Simulation summary

Calculations on beta-Mg3As2 (P-3m1) with r²SCAN+rVV10 yield a mass per unit volume of 3.52 g/cm³, an energy above the convex hull of competing phases of 20 meV atom⁻¹ and a cohesion energy of 3.07 eV per atom. As measured, Mg3As2 (phase not stated) has a density of 3.148 g/cm³ (298 K).